With rev-vdW-DF2, we obtain for ScCp3 adsorbed on Al/Sc-terminated Al3Sc(111) precovered with 6.9 CH3 per nm² (2.03 nm² cell) a longest intra-adsorbate Sc-C bond length of 2.68 angstrom and a maximum C–C bond distance in the adsorbate of 1.42 angstrom.